First-principles data

## Fr2PdSe2 in #71
r2SCAN+rVV10 results
electron mass (along b): 0.89 m_e
electron mass (along a): 0.90 m_e
electron mass (along c): 3.1 m_e

## Mn3Fe2W(PO4)6 in #1
r2SCAN+U results
electron mass (at 8° from c): 4.9 m_e
electron mass (at 14° from the normal to the bc plane): 22 m_e

## Cs2WI2Cl4 in #139
r2SCAN+U+rVV10 results
electron mass (in the ab plane): 3.1 m_e

## K2Na3P3O10 in #15
r2SCAN results
electron mass (at 7° from the normal to the ab plane): 0.56 m_e
electron mass (across that direction): 0.58 m_e